Computed values

crystal	symmetry	system	method	remark	ΔE_sub [eV]
SnCdCu2SSe3	Cm, no. 8	Bi_{Se} center (site 2 of 2), 1 in 12	MACE-MPA-0 (machine-learned potential)	-	1.41
Zr3HfSe6Te2	P3m1, no. 156	Bi_{Se} center (site 2 of 6), 1 in 18	r²SCAN	doubtful: it includes the strain energy of another functional's geometry	2.97
AgIn5Te8	P-42m	As substituting for Te (next to 3 In), 1 in 16	MACE-MPA-0 (machine-learned potential)	-	0.50
Ag2MgGeS4	Pmn21, no. 31	Si_{Ge} center, 1 in 4	PET-OMat-S (machine-learned potential)	-	-0.93
L12 Pd3Ti	Pm-3m, no. 221	Sn_{Ti} center, 1 in 8	PET-OMAD-S (machine-learned potential)	-	0.60
Zr2AgSe4	I41/amd	Hf substituting for Zr, 1 in 8	PET-OMat-S (machine-learned potential)	-	0.13
SnAl4Au3Y2	C222, no. 21	Ga_{Al} center (site 1 of 3), 1 in 12	HSE	doubtful: it includes the strain energy of another functional's geometry	0.33
SiC2N4	Pn-3m, no. 224	Ag_{Si} center, 1 in 4	BLYP	doubtful: it includes the strain energy of another functional's geometry	7.59
GaCdNO	Pca21, no. 29	Pb_{Ga} center, 1 in 8	SevenNet-0 (machine-learned potential)	-	2.96
2H-WS2	P63/mmc	Ir substituting for W, 1 in 8	SevenNet-0+D3(BJ) (machine-learned potential)	-	2.04
Y8Ge5S	I-4	Al substituting for Ge (site 2 of 2), 1 in 10	GGA-PBEsol	-	1.63
tetragonal scheelite BiVO4	I41/a	Zn substituting for Bi, 1 in 4	r²SCAN	-	2.31
Ta2Ba4O9	P63/m, no. 176	S_{O} center (5-fold site), 1 in 18	optB86b-vdW	doubtful: it includes the strain energy of another functional's geometry	2.99
Mo3S2SeTe3	Cm	In substituting for Mo (next to 1 S, 2 Se and 3 Te), 1 in 15	PET-OMat-S (machine-learned potential)	doubtful: it includes the strain energy of another functional's geometry	3.29
Cd3HgTe4	Amm2	Ga substituting for Hg, 1 in 4	r²SCAN	doubtful	0.13
Sn7Pd4Sr3	P-1, no. 2	Ag_{Pd} center (5-fold site), 1 in 8	PET-OMat-S (machine-learned potential)	-	1.00